## amorphous HfO2 with 6.7 OH groups/nm², C atom (bonded to 3 H and Al) of intact adsorbed AlMeCl2, coverage 0.84 × 10¹⁴ cm⁻²
HSE06 ΔSCF on r2SCAN+rVV10 geometries results
remark: its lab check passed, but had no case like this; one small patch, and a learned potential made the glass; partly dissociated, with a bond stretched by over 18%
C 1s BE (vs. E_vac of the adsorbate-free surface, one-point calibration to experiment): 287.59 eV

## hexagonal molybdenum monocarbide (space group No. 187), vacancy-mediated Cr diffusion, on the Mo sublattice, in a pair with one Mo vacancy
DFT (r2SCAN) results
QB(Cr, TS) from Bader charge analysis: 1.23 e
Cr magnetic moment at the saddle point: 1.23 μB
defect relaxation volume in the saddle-point configuration: -2.7 Å³
d_min(Cr-C) at the TS: 2.14 Å